rhombohedral perovskite KNbO$_{3}$, biaxially strained by +1% in the (11-20) plane | AM05 | E(ε) − E(0) 1.488 meV/atom | average in-plane stress (σ$_{xx}$ + σ$_{yy}$)/2 (tensile > 0) 2.163 GPa
NbTe$_{2}$Br$_{2}$ (P-1, No. 2), biaxially strained by +4.5% in the (001) plane | r²SCAN+D3(BJ) | E(ε) − E(0) 31.97 meV/atom | average in-plane stress (σ$_{xx}$ + σ$_{yy}$)/2 (tensile > 0) 3.570 GPa
L12 VPd$_{3}$, +2.25% axial strain along [111] at fixed cross-section | PET-OMat-S (machine-learned potential) (remark: not the ground state) | E(ε) − E(0) 7.086 meV/atom | σ$_{uniaxial}$ (tensile > 0) 6.560 GPa
A15 Ta$_{3}$Sn, -1.5% axial strain along [111] at fixed cross-section | DFT-PBEsol (remark: doubtful: a reported test of magnetic order or of stability may not show what is said of it) | E(ε) − E(0) 1.614 meV/atom | σ$_{uniaxial}$ (tensile > 0) -2.553 GPa
hexagonal La$_{2}$O$_{3}$, shear strain of +1.8% between the [1-100] and [0001] directions | DFT (LDA) | E(ε) − E(0) 1.118 meV/atom | shear component of the stress tensor 1.272 GPa
6H-SiC (P6$_{3}$mc, No. 186), biaxially strained by +3% in the (11-20) plane | GFN1-xTB (tight binding) | E(ε) − E(0) 27.62 meV/atom | average in-plane stress (σ$_{xx}$ + σ$_{yy}$)/2 (tensile > 0) 12.59 GPa
4H-GaSe, uniaxial [1-100] strain of +2% | r²SCAN+D3(BJ) | E(ε) − E(0) 2.841 meV/atom | σ$_{uniaxial}$ (tensile > 0) 1.844 GPa
CuC$_{2}$N$_{3}$ (Cmcm, No. 63), (010) biaxial strain, ε$_{∥}$ = +2%, ε$_{⊥}$ = 0 | DFT (LDA) (remark: doubtful: it relaxed to a cell whose proportions differ from the given one's by over 8%) | E(ε) − E(0) 2.084 meV/atom | average in-plane stress (σ$_{xx}$ + σ$_{yy}$)/2 (tensile > 0) 1.473 GPa
ZnPbSn$_{2}$P$_{3}$Sb (P1, No. 1), (100) biaxial strain, ε$_{∥}$ = +1%, ε$_{⊥}$ = 0 | PET-OMAD-S (machine-learned potential) | E(ε) − E(0) 1.620 meV/atom | average in-plane stress (σ$_{xx}$ + σ$_{yy}$)/2 (tensile > 0) 0.942 GPa
theta-Al$_{2}$O$_{3}$, uniaxial [010] strain of -0.5% | DFT-PBEsol | E(ε) − E(0) 0.254 meV/atom | σ$_{uniaxial}$ (tensile > 0) -1.736 GPa
GeSi2C2Sn (P3m1), +5.4% shear strain between [1-100] and [11-20] | PET-MAD-S 1.6 (machine-learned potential) | E(ε) − E(0) 10.13 meV/atom | shear component of the stress tensor 3.891 GPa
ordered Mg$_{0.4}$Cd$_{0.6}$S$_{0.6}$Se$_{0.4}$ (R3m, No. 160), biaxially strained by +3% in the (0001) plane | OFR2 | E(ε) − E(0) 11.42 meV/atom | average in-plane stress (σ$_{xx}$ + σ$_{yy}$)/2 (tensile > 0) 2.645 GPa
ordered In$_{0.25}$Ga$_{0.75}$P$_{0.75}$Sb$_{0.25}$ (Pm, No. 6), shear strain of +6.75% between the [010] and [100] directions | MACE-MPA-0 (machine-learned potential) | E(ε) − E(0) 11.21 meV/atom | shear component of the stress tensor 2.155 GPa
Zn6TiO8 (Fm-3m), -1.5% uniaxial strain along [111] | PET-OMat-S (machine-learned potential) | E(ε) − E(0) 1.338 meV/atom | σ$_{uniaxial}$ (tensile > 0) -2.591 GPa
ordered Sr$_{0.5}$Ca$_{0.5}$HfN$_{2}$ (P4mm, No. 99), biaxially strained by +1.6% in the (001) plane | r²SCAN+D3(BJ) | E(ε) − E(0) 5.555 meV/atom | average in-plane stress (σ$_{xx}$ + σ$_{yy}$)/2 (tensile > 0) 3.438 GPa
MgCd$_{2}$Zn$_{4}$O$_{7}$ (Cm, No. 8), biaxially strained by -0.5% in the (001) plane | DFT-PBEsol | E(ε) − E(0) 0.393 meV/atom | average in-plane stress (σ$_{xx}$ + σ$_{yy}$)/2 (tensile > 0) -1.223 GPa
BaB2GeO6 (R-3), +1.5% uniaxial strain along [0001] | r²SCAN+D3(BJ) | E(ε) − E(0) 0.637 meV/atom | σ$_{uniaxial}$ (tensile > 0) 1.165 GPa
Mg$_{2}$La$_{2}$Pd (I4/mmm, No. 139), biaxially strained by +3% in the (001) plane | DFT (LDA) | E(ε) − E(0) 6.723 meV/atom | average in-plane stress (σ$_{xx}$ + σ$_{yy}$)/2 (tensile > 0) 1.297 GPa
Y$_{2}$BiO$_{2}$ (I4/mmm, No. 139), uniaxial [100] strain of +4.5% | mBEEF (remark: doubtful) | E(ε) − E(0) 9.877 meV/atom
w-AlN, shear strain of +1.5% between the [0001] and [1-100] directions | MEAM (force field) | E(ε) − E(0) 0.506 meV/atom | shear component of the stress tensor 1.034 GPa
RuAl2 (I4/mmm), -2.25% uniaxial strain along [110] | MACE-MPA-0 (machine-learned potential) | E(ε) − E(0) 6.491 meV/atom | σ$_{uniaxial}$ (tensile > 0) -6.799 GPa
ordered Mg$_{0.25}$Cd$_{0.25}$Hg$_{0.5}$Se (I-42m, No. 121), uniaxial [100] strain of -1.6% | DFT (r2SCAN) | E(ε) − E(0) 0.521 meV/atom | σ$_{uniaxial}$ (tensile > 0) -0.357 GPa
ordered Ge$_{0.25}$Si$_{0.75}$ (I-42d, No. 122), uniaxial [100] strain of -3% | GFN1-xTB (tight binding) | E(ε) − E(0) 5.264 meV/atom | σ$_{uniaxial}$ (tensile > 0) -2.428 GPa
Ca$_{2}$Sn$_{3}$O$_{8}$ (C2/m, No. 12), uniaxial [010] strain of -1% | PET-OMAD-S (machine-learned potential) | E(ε) − E(0) 0.701 meV/atom | σ$_{uniaxial}$ (tensile > 0) -1.655 GPa